Computed values

Calculations on Ca2Cu3ZnP4 (space group No. 115) with r2SCAN yield an interband ε_2 at 0.5 eV of 5.3, an interband ε_2 at 0.75 eV of 6.3, an interband ε_2 at 1 eV of 6.6, an interband ε_2 at 1.25 eV of 5.9, an interband ε_2 at 1.5 eV of 5.4 and an interband ε_2 at 2 eV of 5.9.

With r2SCAN, we obtain for RbKRhF6 (space group P3m1) an average Bader charge of Rb of 0.92 e, an average Bader charge of K of 0.92 e, an average Bader charge of Rh of 2.00 e and an average Bader charge of F of -0.64 e.